First-principles data

[ωB97M-V/SMD//B3LYP-D4] splitting of the silicon model compound SiH2(OH)-SiF3 at the Si-Si bond by the F⁻ anion in water, 3 additional explicit water molecules, 1 M etchant, associative mechanism (remark: this method missed its lab check): Gibbs energy of the fourth transition state relative to the separated reactants (Si-O forms and H transfer, 25 °C) = 3.4 kJ/mol, ΔG(separated reactants → product complex) at 25 °C = -76.3 kJ mol⁻¹
[ωB97M-V//r2SCAN+rVV10 with a CCSD(T) cluster correction] H-passivated Si(001)-(2×1) with rebonded SB step edges, reaction GeH4(g) + H* → GeH3* + H2(g) (exchange with a surface group; the molecule's Ge atom gives one of its own H atoms to the leaving group, and takes the surface's) at a surface Si atom that is rebonded to a step, surface supercell of 4.73 nm² (remark: not checked against measurements): adsorption energy prior to reaction, negative for binding = -0.27 eV, E(separated products) − E(separated reactants) = -0.28 eV, reaction energy from separated reactants to adsorbed products, before desorption = -0.29 eV, ΔE_des of the gaseous product = 0.00 eV